Calculations on the point defect Ta_Mo in W7Mo (R-3m, rhombohedral) (1 in every 4 substituted) with LAK (remark: doubtful: it includes the strain energy of another functional's geometry) yield a ΔE_sub of -0.5 eV.

Calculations on I substituting for Te in V2Te (P4/nmm) (1 in 8) with rVV10 yield a ΔE_sub of 0.4 eV.

Calculations on the point defect Sb_Si (site 4 of 5) in MoSi5C6 (P3m1, trigonal) (1 in every 20 substituted) with r²SCAN yield a ΔE_sub of 4.0 eV.

With SOGGA, we obtain for the point defect Li_Pd in Ba8Pd3Cu (R-3m, rhombohedral) (1 in every 6 substituted) (remark: doubtful: it includes the strain energy of another functional's geometry) a ΔE_sub of 1.7 eV.